MnCoAl (P4/nmm, no. 129)
functional: DFT-LDA
E_f: -0.3 eV per atom

ZrTiNbAu (P4mm, no. 99)
functional: HSE06 hybrid DFT
E_f: -0.2 eV per atom

Ga₂InN₂As (P3m1, no. 156)
functional: HSE06 hybrid DFT
remark: doubtful: it includes the strain energy of another functional's geometry
E_f: 0.0 eV per atom

LaIr₂B₂ (Fddd, no. 70)
functional: r2SCAN meta-GGA
E_f: -0.8 eV per atom

Y₂PdAl₆ (P3̄m1, no. 164)
functional: r2SCAN meta-GGA
E_f: -0.6 eV per atom

ThCr2Si2-type SrCo2Si2 (I4/mmm)
functional: RPA@r2SCAN
E_f: -0.4 eV per atom

Sc₂V₂O₇ (C2/m, no. 12)
functional: DFT-LDA
remark: doubtful: it includes the strain energy of another functional's geometry
E_f: -3.2 eV per atom

Ge₄SSe₃ (R3̄m, no. 166)
functional: MS-B86bl
remark: doubtful: it includes the strain energy of another functional's geometry
E_f: -0.1 eV per atom

Ni2AuZn (Cmmm)
functional: DFT (PBEsol)
E_f: -0.1 eV per atom

Pb₃BeN₂O (P4/mmm, no. 123)
functional: DFT (PBEsol)
E_f: 0.0 eV per atom

Na₂SrCdCl₆ (Fm3̄m, no. 225)
functional: r2SCAN meta-GGA
E_f: -1.9 eV per atom

Pd₃Si (Pm3̄m, no. 221)
functional: r2SCAN meta-GGA
E_f: -0.4 eV per atom
lab value: Pd3Si (Pnma): formation enthalpy = -0.65373 eV/atom

Ga2Al2B3P7 (I-4m2)
functional: r2SCAN meta-GGA
E_f: -0.3 eV per atom

Li₄Zn₄As₃P (Cm, no. 8)
functional: vdW-DF2
E_f: -0.5 eV per atom

Ta₄CuNi₂ (Cmmm, no. 65)
functional: HSE06 hybrid DFT
E_f: 0.0 eV per atom

Mg₂Sc₆O (Fm3̄m, no. 225)
functional: HSE06 hybrid DFT
remark: doubtful: it includes the strain energy of another functional's geometry
E_f: -0.7 eV per atom

YCuGa₅ (P4/mmm, no. 123)
functional: r2SCAN+rVV10+SOC
E_f: -0.3 eV per atom

Y₃Sc₂AlN₆ (P3m1, no. 156)
functional: DFT (PBEsol)
E_f: -1.7 eV per atom

La₄Ag₃Zn (P4/mmm, no. 123)
functional: r2SCAN meta-GGA
E_f: -0.3 eV per atom

In₂Al₂PSb₃ (P3m1, no. 156)
functional: rMS-RPBEl
E_f: -0.2 eV per atom

Zr₂CuAl₂ (P4/mbm, no. 127)
functional: N12
E_f: -0.4 eV per atom

RhSc₃S₆ (R3̄, no. 148)
functional: PET-OMat-S (machine-learned potential)
E_f: -1.5 eV per atom

TiNbW2N4 (Amm2)
functional: SG4
E_f: -1.0 eV per atom

Cs2Rb2IBr3 (Cm)
functional: r2SCAN meta-GGA
E_f: -2.0 eV per atom